First-principles data

r²SCAN+rVV10 predicts that the short-circuited Pt/PbTiO3/Pt heterostructure (tetragonal P4mm film, all layers (001)-oriented) (17 cation planes thick, ending in TiO2, fcc Pt strained to fit the film, abrupt single-domain model, with Al in place of all the outermost cations at its top interface, polarized toward the top interface, reached by spontaneous reversal from the opposite polarity, at the interface that the polarization points away from) (remark: not checked against measurements; the film reconstructed here) has a density of atomic contacts across the interface between film-side O and electrode-side Pt of 13.3 per nm², a minimum distance between O in the film and Pt in the electrode of 2.08 angstrom, a mean contact distance between the film's oxygen and the electrode's platinum atoms of 2.08 angstrom, a density of atomic contacts across the interface between film-side Ti and electrode-side Pt of 26.6 per nm², a minimum distance between Ti in the film and Pt in the electrode of 3.02 angstrom and a mean contact distance between the film's titanium and the electrode's platinum atoms of 3.02 angstrom.
r²SCAN+rVV10 gives a short-circuited Mo(110)/Hf0.5Zr0.5O2(001)/Mo(110) capacitor with a polar Pca2_1 film (8 cation planes thick, ordered alloy, bcc Mo strained to fit the film, abrupt single-domain model, polarization counted from cubic fluorite, with Pt in place of the metal of the electrode's first plane at its top interface, polarized toward the top interface, at the interface that the polarization points toward) (remark: not checked against measurements; an electrode reconstructed; the film reconstructed here) a density of atomic contacts across the interface between film-side O and electrode-side Pt of 5.0 per nm², a minimum distance between O in the film and Pt in the electrode of 2.21 angstrom, a mean contact distance between the film's oxygen and the electrode's platinum atoms of 2.27 angstrom, a density of atomic contacts across the interface between film-side Hf and electrode-side Pt of 12.6 per nm², a minimum distance between Hf in the film and Pt in the electrode of 2.72 angstrom and a mean contact distance between the film's hafnium and the electrode's platinum atoms of 3.23 angstrom.